crystal	space group	case	functional	remark	result	measured
lithium lanthanum gold oxide (LiLa4AuO8)	#65	-	r²SCAN	-	electric field gradient Vzz at Au 23.7 ×10²¹ V/m²; ηQ(Au) 0.00	-
n = 3 Ruddlesden-Popper Ca4Ti3O10	-	mobile electrons	HSE06	-	S (300 K, doping 1e+18 cm⁻³) -555 μV/K; S (300 K, doping 1e+19 cm⁻³) -358 μV/K; S (300 K, doping 1e+20 cm⁻³) -175 μV/K; S (300 K, doping 1e+21 cm⁻³) -38 μV/K	-
lanthanum nickel aluminum oxide (La3NiAl2O9)	#164	-	HSE06	-	maximum absolute local magnetic moment on Ni (atomic-sphere integration) 0.97 Bohr magnetons	-
La-Mg-Ir compound La3Mg3Ir	#227	-	r²SCAN	-	electric field gradient Vzz at Ir 3.27 ×10²¹ V/m²; ηQ(Ir) 0.00; unsigned quadrupole coupling constant (QCC) of Ir 64.5 MHz; highest NQR transition frequency for Ir 32.2 MHz	-
cubic Bi4Si3O12(110)/rhombohedral IrF3(10-14) stack	-	-	r2SCAN+rVV10 with HSE06 band edges	this method missed its lab check	band offset CBM(Bi4Si3O12) − CBM(IrF3) 0.27 eV	-
manganese nitride (MnN)	#194	-	r²SCAN	-	Mn–N nearest-neighbor distance 2.01 Å	-
α-MnS	#225	-	r²SCAN	-	TN 176 K; molecular-field ordering temperature 248 K; Curie–Weiss temperature -453 K; energy width of the spin-wave spectrum 31 meV; fastest spin-wave speed 14 km/s	Néel temperature 160 K (fcc magnetic ion lattice), Curie-Weiss temperature -528 K (fcc Mn sublattice)
Ni-Pt compound Ni3Pt	#59	-	r2SCAN + SOC	-	μ₀H_a 16 T	-
Fe-Rh-Pt compound Fe2Rh3Pt2	#65	-	r²SCAN	-	electric field gradient Vzz at Pt 6.46 ×10²¹ V/m²; ηQ(Pt) 0.99	-
calcium palladium oxide (Ca2PdO4)	#55	point defect La_Ca, in equilibrium with the host's decomposition products	r2SCAN with HSE06 band edges	further charges may be stable	defect formation enthalpy with the Fermi energy at midgap 0.57 eV	-
Fe-Ag-Zn compound FeAgZn4	#123	-	r2SCAN + SOC	-	m_orb(Fe) for M ∥ c 0.058 Bohr magnetons; iron orbital moment m_orb for S ∥ a 0.065 Bohr magnetons	-
Y5Si2Bi	#140	point defect v_Bi (q = 0), Bi-rich regime	r²SCAN	ends as Si on Bi's site, 4.5 Å from a vacancy of Si	total moment difference (final − initial) 0.6 Bohr magnetons	-
Sc-terminated ScB2(0001)–Bi(0001) interface	-	-	r2SCAN+rVV10	-	work of adhesion (lesser of the work of separation and twice the metal surface energy) 0.46 J/m2	-
scheelite LuNbO4	#88	point defect Ti_Nb, growth conditions most conducive to defect formation	r2SCAN with HSE06 band edges	-	defect formation enthalpy with the Fermi energy at midgap -0.03 eV	-
BaAuSe2	P4mm	-	r2SCAN+rVV10	-	electric field gradient Vzz at Au 18.6 ×10²¹ V/m²; ηQ(Au) 0.00	-
cesium thallium telluride (Cs3TlTe4)	#71	-	r2SCAN+rVV10 shifted to the HSE06 gap	-	direct optical absorption coefficient α at λ = 589 nm 22 per μm	-
ZnV0.25Al1.75O4	#141	configurationally random alloy	r2SCAN+U	-	average vanadium–oxygen nearest-neighbour (NN) separation 2.01 Å; average aluminum–oxygen nearest-neighbour (NN) separation 1.91 Å	-
Mg-Pt-Al compound MgPt6Al8	#148	-	r²SCAN	-	electric field gradient Vzz at Pt -7.73 ×10²¹ V/m²; ηQ(Pt) 0.11	-
clinoenstatite (MgSiO3)	P21/c	interstitial O	HSE06	further charges may be stable	(-/0) thermodynamic transition level above the valence band edge 2.73 eV; (-/0) thermodynamic transition level below the conduction band edge 4.01 eV; (2-/-) thermodynamic transition level above the valence band edge 3.08 eV; (2-/-) thermodynamic transition level below the conduction band edge 3.65 eV	-
CsBrF	#139	-	r2SCAN+rVV10 shifted to the HSE06 gap	-	Abbe number (νd) 20	-
calcium scandium aluminum sulfide (Ca2ScAlS5)	#36	-	r²SCAN	-	one-dimensional rms displacement of Ca atoms at 298 K 0.115 Å; one-dimensional rms displacement of Sc atoms at 298 K 0.089 Å; one-dimensional rms displacement of Al atoms at 298 K 0.091 Å; one-dimensional rms displacement of S atoms at 298 K 0.094 Å	-
HgMoO4	C2/c	-	r²SCAN	-	electric field gradient Vzz at Hg -52.2 ×10²¹ V/m²; ηQ(Hg) 0.37; unsigned quadrupole coupling constant (QCC) of Hg 489 MHz; highest NQR transition frequency for Hg 250 MHz	-
NiCo3Cr8S16	R3m	-	r²SCAN	-	Curie–Weiss temperature -194 K	-
actinium aluminum chromium oxide (AcAl2CrO6)	#15	-	r2SCAN + SOC	-	orbital moment per Cr atom for M ∥ [−0.03 0 1] -0.027 Bohr magnetons; orbital moment per Cr atom for M ∥ [1 0 0.58] -0.027 Bohr magnetons	-
potassium sodium thorium oxide (K3NaTh2O6)	#15	substitutional vanadium on the Th site, 4e site (0, 0.25, 0.25)	r2SCAN with HSE06 band edges	-	PL FWHM (300 K, hole capture, initial charge 0) 0.64 eV	-
W3Te2Se4	#187	mobile electrons	HSE06 + SOC	-	(PF/τ)_max (300 K) 11 ×10¹⁰ W/(m K² s); (PF/τ)_max (600 K) 29 ×10¹⁰ W/(m K² s); (PF/τ)_max (900 K) 50 ×10¹⁰ W/(m K² s)	-
mercury cadmium sulfide (HgCd4S5)	#160	hole-type charge carriers	HSE06 + SOC	-	(PF/τ)_max (300 K) 6.3 ×10¹⁰ W/(m K² s); (PF/τ)_max (600 K) 14 ×10¹⁰ W/(m K² s); (PF/τ)_max (900 K) 27 ×10¹⁰ W/(m K² s)	-
Sc2VO4(AsO4)	#119	-	r²SCAN	-	one-dimensional rms displacement of Sc atoms at 298 K 0.070 Å; one-dimensional rms displacement of V atoms at 298 K 0.060 Å; one-dimensional rms displacement of As atoms at 298 K 0.062 Å; one-dimensional rms displacement of O atoms at 298 K 0.090 Å	-
gallium niobium oxide (GaNbO4)	#12	point defect v_Nb, growth conditions most conducive to defect formation	r2SCAN with HSE06 band edges	further charges may be stable	E_form at the VBM (q = -3) 15.24 eV	-
KCuZrS3	Cmcm	-	r2SCAN + SOC	The undoped crystal's own electrons and holes change the coefficient by 10 μV/K or more up to 10¹⁹ per cm³ at 900 K, and the second set's often at heavier doping and lower temperature too. Those values hang on the gap, and on giving electrons and holes the same relaxation time. r2SCAN usually makes a gap too narrow. HSE06 gives these bands a gap of 1.49 eV	Seebeck tensor component Sbb at 900 K without doping -64 μV/K	-
Ba-Au-In compound Ba2AuIn	#123	-	r²SCAN	-	ηQ(Ba) 0.27; electric field gradient Vzz at Au 7.83 ×10²¹ V/m²; ηQ(Au) 0.00	-
orthorhombic W2C(010) on top of orthorhombic Ca2Ge(001)	-	-	r2SCAN+rVV10 with HSE06 band edges	this method failed a lab check: a barrier's change between two metals on one substrate	barrier height ΦBn 0.48 eV; barrier height ΦBp 0.22 eV	-